Simulation summary

r2SCAN+rVV10 run on Pb6S5 (space group C2/m) finished: elongation of the equilibrium shape = 1.06, flatness of the equilibrium shape = 1.02, share of the equilibrium shape on its main form of face = 38 %, mean surface energy of the equilibrium shape = 0.36 J/m², formation energy of a 5 nm particle = -0.428 eV per atom, sphericity of the equilibrium shape = 0.90
r2SCAN+rVV10 run on Ca2AlO3Cl (space group No. 129) finished: net moment = 0.00 μB/atom
PBE0 run on YBiO2Cl2 (space group No. 25) finished: theoretical least direct gap = 5.45 eV, density = 5.69 g/cm³
r2SCAN run on Zr2VMnGe2 (space group No. 115) finished: volume = 17.2 Å³/atom
r2SCAN run on SrCa2Al6C6 (space group No. 62) finished: net moment = 0.00 μB/atom
r2SCAN run on (311)-oriented Y2CoRu surface (space group No. 225) finished: surface energy = 1.49 J/m2
HSEsol run on Mg13GeTe7Se7 (space group No. 146) finished: theoretical band gap = 1.72 eV
RPBE run on (111)-oriented YNi4Zn surface (space group No. 216) finished: adsorption energy of whole N2 in RPBE = -0.29 eV